First-principles data

crystal, symmetry, case, functional, remark, result, measured
TaPt2S3TeSe2, No. 8, -, rev-vdW-DF2, doubtful: it includes the strain energy of another functional's geometry, formation energy referenced to the Cm phases of TaPt2S3Se3 and TaPt2S3Te3 -25.63 meV/atom, -
NaKAuP, No. 40, -, MACE-MPA-0 (machine-learned potential), -, lowest optical phonon frequency at Γ (imaginary shown as negative) 35.81 1/cm, -
Si3CO8, No. 5, -, SevenNet-0 (machine-learned potential), -, formation energy per atom -2.3 eV per atom, -
VPb2I6, C2/m, -, r²SCAN, doubtful: it includes the strain energy of another functional's geometry, formation energy per atom -0.9 eV per atom, -
Sn5SiC6, No. 8, -, GGA-PBEsol, -, formation energy per atom 0.8 eV per atom, -
TaTiSi, No. 139, -, PET-OMat-S (machine-learned potential), -, bulk modulus K 168 GPa, -
MgTaCu2, No. 225, -, LDA, -, average volume per atom 14 A^3/atom, -
Al2TaC3, No. 164, -, BEEF-vdW, -, average volume per atom 10 A^3/atom, -
CaMgSn, P4/nmm, -, v2-sregTM, -, density of states within about 0.2 eV of the Fermi energy 0.144 states/eV per atom, -
Ti2ZrVGe2, P-4m2, "-1.5% biaxial strain in the (001) plane, other dimensions held", PET-OMat-S (machine-learned potential), without LO-TO splitting, ω_max(Γ) 335 1/cm, -
MgRhN, P4/mmm, -, r²SCAN, -, computed VBM–CBM gap 0.0 eV, -
CuNiSb, No. 216, -, r²SCAN, -, formation energy per atom -0.1 eV per atom, -
In4AlNSb4, No. 160, -, HSEsol, -, computed VBM–CBM gap 0.0 eV, -
zinc blende magnesium selenide, No. 216, "+2.4% biaxial strain in the (111) plane, other dimensions held", DD-RSH-CAM, -, computed min. direct gap 3.958 eV, "unstrained MgSe (zinc blende, F-43m): band gap 4.05 eV (300 K)"
WRuSiGe3, No. 38, -, PET-OMat-S (machine-learned potential), -, average volume per atom 15 A^3/atom, -
MnGaGe, No. 129, -3.6% biaxial strain in the (100) plane, LDA, -, computed VBM–CBM gap 0.0 eV, -
YbCu2Si2, No. 139, -, MACE-MPA-0 (machine-learned potential), -, average volume per atom 16 A^3/atom, -
AgRhSe2, R-3m, -, rSCAN, -, average volume per atom 19 A^3/atom, -
Hf2ZrTa3Ti6, No. 65, -, GGA-PBEsol, -, Debye temperature from elastic constants 228.5 K, -
ZrHf2SSe5, No. 156, -, GGA-PBEsol, doubtful: the gap is so narrow that the bands may be inverted, hole effective mass (harmonic mean over directions) 0.247 m_e, -
Sr2AgMg, No. 38, -, GGA-PBEsol, -, lattice parameter a 4.669 Å; cell length b 4.711 Å; c-axis length 12.30 Å; calculated density 3.773 g/cc; mean NN distance 3.130 Å, -
ordered Cd0.5Hg0.5Te, No. 26, -, GGA-PBEsol, -, formation energy per atom -0.3 eV per atom, -
VWCuPt, No. 47, -, GGA-PBEsol, without LO-TO splitting, ω_max(Γ) 243 1/cm, -
MgAl2S4 (magnesium thioaluminate), No. 111, -, TM, -, formation energy per atom -1.2 eV per atom, -